Computed values

* Nb₁₀Ga₆C in P3̄1m, Si_Ga center, 1 of 12 replaced: DFT (PBEsol) density of states within about 0.4 eV of the Fermi level 0.522 states/eV per atom
* NbAu₅ in P2/m: PBEsol+SOC density of states within about 0.4 eV of the Fermi level 0.771 states/eV per atom
* DyNiSi₂ in Cmcm, (001) face, slab thickness = 3.9 Å: DFT (PBEsol) (remark: not the ground state) net moment 1.18 μB per atom
* Hf4PdCu in P4/mmm, (110) surface, 4.5 Å film: DFT (PBEsol) work function 3.91 eV
* HfZr₂Ga₂ in P4/mbm, (100) face, slab thickness = 10.8 Å: hybrid DFT (HSE06) density of states within about 0.2 eV of the Fermi level 0.872 states/eV per atom
* YZrBi in I4/mmm, Sn_Bi center, 1 of 10 replaced: r²SCAN+rVV10 density of states within about 0.4 eV of the Fermi level 0.925 states/eV per atom
* NaO₂Cl in C2/c: r²SCAN+rVV10 energy of formation -0.79 eV per atom [experimental value: formation enthalpy = -307 kJ/mol (298.15 K)]
* Sr₂MgIn₇ in P4̄m2, neutral Srᵢ center, supercell size: 40 atoms, reference: pure elements: r²SCAN+D3(BJ)-ATM+SOC (remark: doubtful: it includes the strain energy of another functional's geometry) defect formation energy 1.78 eV